Computed values

Formula; Method; Remark; Result
CaI2 (0001) on top of cubic ZnS (110); r²SCAN+rVV10; -; "work of separation (WoS) 0.197 J/m^2; minimum distance across the interface d_min 3.75 Å; potential step due to the interface dipole -0.256 eV"
K2Se3 (110) on top of Cs2TeCl6 (111); r²SCAN+rVV10; -; "work of separation (WoS) 0.227 J/m^2; minimum distance across the interface d_min 3.23 Å; potential step due to the interface dipole 0.412 eV"
Cu3Au (110) on top of TaMoN (001); r²SCAN+rVV10; -; "work of separation (WoS) 1.98 J/m^2; minimum distance across the interface d_min 2.16 Å; Φ(Cu3Au) − Φ(TaMoN) 1.79 eV"
Li (110) on top of YGe3 (021); r²SCAN+rVV10; -; "work of separation (WoS) 1.78 J/m^2; minimum distance across the interface d_min 2.47 Å; Φ(Li) − Φ(YGe3) -1.19 eV"
Ti3AlC (111) on top of Cu3AsS4 (110); r²SCAN+rVV10; this method failed a lab check: work of separation; work of separation (WoS) 3.24 J/m^2
RbAu (110) on top of InP (100), coincidence cell 2; r²SCAN+rVV10; -; "work of separation (WoS) 0.896 J/m^2; minimum distance across the interface d_min 2.70 Å; potential step due to the interface dipole -2.17 eV"
Li (100) on top of HoMg (100), coincidence cell 4; r²SCAN+rVV10; -; "work of separation (WoS) 1.31 J/m^2; minimum distance across the interface d_min 3.14 Å; Φ(Li) − Φ(HoMg) 0.0431 eV"
Ca3Ti2O7 (100) on top of PbI2 (0001) [4H polytype]; r²SCAN+rVV10; -; "work of separation (WoS) 0.266 J/m^2; minimum distance across the interface d_min 3.32 Å; potential step due to the interface dipole 0.0119 eV"